Relaxed structures from a DFT study of the reaction Ga(CH3)2* → GaCH3* + CH3(g) (desorption of a radical) at a surface As atom on otherwise clean InAs(110)

They can include metastable forms and reference structures, such as a clean host or a free molecule. Learned potentials proposed many of the starting structures, and made any amorphous part.

A slab (As30C3GaH21In30), relaxed in r2SCAN+rVV10 with the first 24 atoms held:
85
Lattice="12.9031 0 0 0 12.1652 0 0 0 27.5" pbc="T T F"
H 0 1.01 6
H 4.301 1.01 6
H 8.602 1.01 6
H 0 7.093 6
H 4.301 7.093 6
H 8.602 7.093 6
H 2.151 3.679 6.18
H 6.452 3.679 6.18
H 10.753 3.679 6.18
H 2.151 9.761 6.18
H 6.452 9.761 6.18
H 10.753 9.761 6.18
In 0 0 7.429
In 4.301 0 7.429
In 8.602 0 7.429
As 2.151 4.562 7.429
As 6.452 4.562 7.429
As 10.753 4.562 7.429
In 0 6.083 7.429
In 4.301 6.083 7.429
In 8.602 6.083 7.429
As 2.151 10.645 7.429
As 6.452 10.645 7.429
As 10.753 10.645 7.429
In 2.15 2.941 9.52
In 6.451 2.951 9.537
In 10.753 2.952 9.538
In 2.161 9.033 9.54
In 6.444 9.029 9.533
In 10.747 9.033 9.535
As 4.302 1.423 9.608
As 8.603 1.428 9.604
As 12.902 1.422 9.607
As 0 7.518 9.602
As 4.301 7.499 9.616
As 8.599 7.509 9.606
As 6.454 4.44 11.72
As 10.748 4.441 11.729
As 2.154 4.473 11.672
In 8.598 5.979 11.728
In 12.889 5.983 11.716
As 2.153 10.495 11.748
As 6.457 10.509 11.723
As 10.744 10.51 11.728
In 0.001 12.027 11.707
In 4.304 12.034 11.712
In 8.598 12.053 11.716
In 4.322 5.986 11.759
As 4.319 1.429 13.85
As 8.561 1.448 13.848
As 12.9 1.435 13.833
In 2.168 2.938 13.808
In 10.73 2.939 13.934
As 4.317 7.439 13.931
As 0.011 7.529 13.869
As 8.588 7.516 13.881
In 6.409 9.034 13.947
In 6.423 3.031 13.976
In 2.217 9.02 13.987
In 10.743 9.041 13.958
In 12.749 5.552 15.538
In 8.598 11.639 15.538
In 12.898 11.632 15.538
In 8.561 5.535 15.574
In 4.313 11.635 15.57
As 2.203 4.492 15.975
In 4.519 5.989 16.154
As 6.466 4.22 16.312
As 10.694 4.207 16.287
As 6.461 10.341 16.27
As 2.147 10.364 16.282
As 10.749 10.353 16.268
H 12.486 1.85 17.122
H 4.552 1.942 17.241
Ga 2.052 2.547 17.38
C 0.323 1.801 17.925
C 4.186 7.196 17.929
H 3.219 7.694 17.856
C 3.765 1.811 17.987
H 4.969 7.951 18.007
H 0.433 0.776 18.289
H 3.667 0.759 18.267
H 12.819 2.402 18.745
H 4.206 6.558 18.812
H 4.095 2.359 18.876

A slab (As30C2GaH18In30, net moment 1 μB), relaxed in r2SCAN+rVV10 with the first 24 atoms held:
81
Lattice="12.9031 0 0 0 12.1652 0 0 0 27.5" pbc="T T F"
H 0 1.01 6
H 4.301 1.01 6
H 8.602 1.01 6
H 0 7.093 6
H 4.301 7.093 6
H 8.602 7.093 6
H 2.151 3.679 6.18
H 6.452 3.679 6.18
H 10.753 3.679 6.18
H 2.151 9.761 6.18
H 6.452 9.761 6.18
H 10.753 9.761 6.18
In 0 0 7.429
In 4.301 0 7.429
In 8.602 0 7.429
As 2.151 4.562 7.429
As 6.452 4.562 7.429
As 10.753 4.562 7.429
In 0 6.083 7.429
In 4.301 6.083 7.429
In 8.602 6.083 7.429
As 2.151 10.645 7.429
As 6.452 10.645 7.429
As 10.753 10.645 7.429
In 2.152 2.937 9.523
In 10.75 2.941 9.532
In 6.451 2.959 9.536
In 2.182 9.028 9.529
In 6.453 9.035 9.544
In 10.722 9.033 9.532
As -0.001 1.412 9.62
As 4.311 1.427 9.605
As 8.591 1.429 9.606
As 4.313 7.489 9.627
As 8.593 7.492 9.623
As 12.902 7.545 9.569
In 12.901 5.982 11.647
As 6.453 4.437 11.725
As 2.15 4.458 11.685
As 10.749 4.458 11.703
As 2.199 10.516 11.714
As 10.706 10.529 11.713
In 0.006 11.984 11.706
In 4.334 12.063 11.727
In 8.568 12.073 11.732
In 4.317 5.975 11.777
In 8.585 5.984 11.777
As 6.453 10.479 11.766
As 12.897 7.746 13.637
In 2.152 2.925 13.839
As 0.002 1.384 13.855
As 4.338 1.462 13.866
As 8.566 1.474 13.875
In 10.762 2.927 13.865
In 2.291 9.043 13.936
In 10.604 9.052 13.928
In 6.448 3.093 14.01
As 4.306 7.354 13.999
As 8.588 7.367 14.004
In 6.443 8.938 13.977
In 0 5.839 15.29
In 12.896 11.533 15.522
In 4.315 11.635 15.542
In 8.578 11.637 15.539
As 10.968 4.331 16.141
As 2.004 4.381 16.068
In 8.44 5.822 16.269
In 4.473 5.887 16.265
As 2.173 10.324 16.259
As 6.448 10.326 16.261
As 10.715 10.319 16.26
As 6.394 4.108 16.403
Ga 0.07 3.06 16.832
H 3.002 7.573 17.839
H 1.01 0.944 17.953
H 12.12 0.928 17.992
C 3.993 7.139 17.968
H 4.729 7.942 18.033
C 0.111 1.549 18.08
H 4.022 6.539 18.877
H 0.128 1.969 19.09

A slab (As30C2GaH18In30, net moment 1 μB), relaxed in r2SCAN+rVV10 with the first 24 atoms held:
81
Lattice="12.9031 0 0 0 12.1652 0 0 0 27.5" pbc="T T F"
H 0 1.01 6
H 4.301 1.01 6
H 8.602 1.01 6
H 0 7.093 6
H 4.301 7.093 6
H 8.602 7.093 6
H 2.151 3.679 6.18
H 6.452 3.679 6.18
H 10.753 3.679 6.18
H 2.151 9.761 6.18
H 6.452 9.761 6.18
H 10.753 9.761 6.18
In 0 0 7.429
In 4.301 0 7.429
In 8.602 0 7.429
As 2.151 4.562 7.429
As 6.452 4.562 7.429
As 10.753 4.562 7.429
In 0 6.083 7.429
In 4.301 6.083 7.429
In 8.602 6.083 7.429
As 2.151 10.645 7.429
As 6.452 10.645 7.429
As 10.753 10.645 7.429
In 2.157 2.94 9.527
In 10.748 2.938 9.522
In 6.454 2.966 9.548
In 2.184 9.025 9.531
In 6.441 9.043 9.546
In 10.724 9.023 9.528
As 0.001 1.418 9.6
As 4.315 1.421 9.617
As 8.591 1.418 9.616
As 0.002 7.544 9.577
As 4.315 7.491 9.622
As 8.582 7.506 9.613
In 12.898 11.928 11.634
As 2.161 4.485 11.675
As 6.453 4.47 11.735
As 10.749 4.488 11.669
In 0.006 6.007 11.677
As 2.191 10.484 11.732
As 10.706 10.479 11.731
In 4.326 12.036 11.731
In 8.572 12.037 11.733
In 4.31 6.012 11.792
In 8.599 6.011 11.763
As 6.451 10.452 11.786
As 12.9 1.401 13.659
As 8.571 1.456 13.849
In 2.113 2.934 13.806
In 10.772 2.907 13.781
As 0.03 7.654 13.777
As 4.292 1.445 13.857
In 6.414 3.003 13.945
As 4.259 7.395 14.023
As 8.655 7.462 13.993
In 6.416 8.947 14.034
In 2.23 9.124 14.041
In 10.757 9.138 14.046
In 0.006 5.672 15.381
In 4.305 11.656 15.591
In 8.606 11.658 15.569
In 8.536 5.42 15.661
In 0.007 12.035 15.773
As 1.978 4.174 16.139
As 10.91 4.201 16.118
In 4.422 5.854 16.223
As 6.419 4.106 16.346
As 6.46 10.361 16.287
As 2.099 10.491 16.319
As 10.81 10.498 16.32
Ga 0.108 2.738 17.116
H 2.986 7.545 17.81
C 3.936 7.037 17.973
H 4.718 7.783 18.121
H 3.868 6.393 18.849
C 12.822 2.599 19.075
H 11.928 2.029 19.324
H 0.798 2.105 19.489
H 12.741 3.606 19.49
